With DFT (LDA), we obtain for Al2CoNi(110) surface (P4/mmm) (4.1-Å-thick slab) a magnetic moment per atom of 0.0 μ_B/atom.
With DFT-PBE, we obtain for Gd2O2Se (P-3m1) a magnetic moment per atom of 2.8 μ_B/atom.